| Crystal | Space group | System | Method | WF [eV] |
|---|---|---|---|---|
| hexagonal BaMg3Ag2 | No. 191 | (21-30) surface | r²SCAN | 2.96 |
| Ni3Ge | P63/mmc | (10-10) surface, no spin | r²SCAN | 4.82 |
| Nd3Dy3Pb2C2 | R-3m | (11-20) surface | r²SCAN | 2.49 |
| CaZn10In | I41/amd | (110) surface | r²SCAN | 3.96 |
| tetragonal TiRu4Si3 | No. 141 | (110) surface | r²SCAN | 4.77 |
| orthorhombic Mg8GeSb | No. 47 | (103) surface | r2SCAN+rVV10 | 3.44 |
| orthorhombic V2C | No. 62 | (211) surface | r²SCAN | 4.61 |
| monoclinic SrCu4Zn2 | No. 14 | (11-1) surface | r²SCAN | 2.77 |